Calculated properties

compound; space group; system; functional; remark; result
tetragonal CeAu4Zn2; I4/mmm, No. 139; -; r²SCAN; -; "electronic density of states near the Fermi level (within about 0.4 eV) 0.522 states/eV per atom; spin polarisation near the Fermi level 30.85 %; maximum atom-resolved spin moment 0.890 μ_B"
YCuIn; P31m; Fe substituting for Cu (next to 3 In and 6 Y), 1 in 9; r²SCAN; doubtful: the k-mesh, or the interpolation on it, may be too coarse; "cell parameter a 7.507 angstrom; length of lattice vector c 3.868 angstrom"
rhombohedral YHfP2(11-20) surface; R-3m, No. 166; film thickness 5.7 Å; r²SCAN; -; "average nearest-neighbor distance ⟨d_NN⟩ 2.595 angstrom; distance between the top and bottom atomic planes of the slab 4.008 angstrom; shortest nearest-neighbor distance 2.513 angstrom"
tetragonal Al2MoO6(001) surface; P42/mnm, No. 136; film thickness 12.9 Å; HSE06; -; CBM depth below vacuum 3.44 eV
monoclinic Na2CrF4; P21/c, No. 14; -; SCAN+rVV10; -; maximum atom-resolved spin moment 3.723 μ_B
orthorhombic Sc4Si2C; Fmmm, No. 69; -; GGA-PBEsol; -; atomic volume 18.3 Å³/atom
cubic Pu4As3P; Pm-3m, No. 221; -; r²SCAN; -; magnetic moment 2.50 μB per atom
monoclinic MnGeCl4; C2/m, No. 12; -; LDA; -; atomic volume 22.0 Å³/atom